Calculated properties

[r2SCAN] W2MoVSe8 in #25 (remark: doubtful: a missing or small moment may come from starting with too little spin, or none): DOS within ~0.4 eV of EF = 0.336 states/eV per atom
[AM05] C15 YbNi2, neutral Ni on the Yb site, periodic cell with 24 atoms (remark: 4f moments left out): DOS within ~0.4 eV of EF = 1.047 states/eV per atom, net spin magnetisation per cell = 0.003 μ_B, largest local magnetic moment (spin contribution) = 0.000 μ_B
[OFR2] ε-dititanium nitride, substitutional K on the Ti site, 1 out of 16: DOS within ~0.4 eV of EF = 0.603 states/eV per atom
[r2SCAN+rVV10] Zr2MoCu in Fm-3m, neutral Zr vacancy, 32-atom cell: DOS within ~0.4 eV of EF = 0.710 states/eV per atom
[LDA] TiSn2 in Fddd: DOS within ~0.4 eV of EF = 0.753 states/eV per atom
[optPBE-vdW] ScPt2Ga7 in I4/mmm, neutral Ga vacancy (4-fold site), 30-atom cell: DOS within ~0.4 eV of EF = 0.345 states/eV per atom
[PBEsol] Si4C3Ge in #38: DOS within ~0.4 eV of EF = 0.113 states/eV per atom
[HSE06] Au4Ag7Sb in #12, neutral vacant Ag site (site 2 of 4), periodic cell with 36 atoms: DOS within ~0.4 eV of EF = 0.221 states/eV per atom
[PBEsol] Pd3Ni3GeSi2 in #157, substitutional Sb on the Si site, 1 out of 6: DOS within ~0.4 eV of EF = 0.251 states/eV per atom
[r2SCAN] NbPt3Ni8 in #156, neutral interstitial B, periodic cell with 36 atoms: DOS within ~0.4 eV of EF = 0.969 states/eV per atom, spin polarization ratio near the Fermi energy = -43.39 %, net spin magnetisation per cell = 13.09 μ_B, largest local magnetic moment (spin contribution) = 0.784 μ_B
[HSE06] Cu2Bi5O12 in #12: DOS within ~0.4 eV of EF = 0.121 states/eV per atom, spin polarization ratio near the Fermi energy = -82.41 %, largest local magnetic moment (spin contribution) = 1.072 μ_B
[r2SCAN+SOC] MoNi7 in #187, neutral vacant Ni site (site 1 of 3), periodic cell with 24 atoms: DOS within ~0.4 eV of EF = 1.324 states/eV per atom